When HgCd₃Se₄ (mercury cadmium selenide) (space group P-43m, no. 215) is calculated with HSE06 (remark: without LO-TO splitting), the highest-frequency Γ mode without LO–TO splitting is 178 cm⁻¹.

When RbIrS₂ (rubidium iridium sulfide) (space group R3m, no. 160) is calculated with PET-OMat-S (machine-learned potential) (remark: without LO-TO splitting), the highest-frequency Γ mode without LO–TO splitting is 333 cm⁻¹.

When MgHg₃S₄ (magnesium mercury sulfide) (space group P-43m, no. 215) is calculated with LDA (remark: without LO-TO splitting), the highest-frequency Γ mode without LO–TO splitting is 343 cm⁻¹.

When GaPSe₄ (space group P-42c, no. 112) (at a pressure of 1.5 GPa) is calculated with HSE06+D3 (remark: without LO-TO splitting), the highest-frequency Γ mode without LO–TO splitting is 471 cm⁻¹.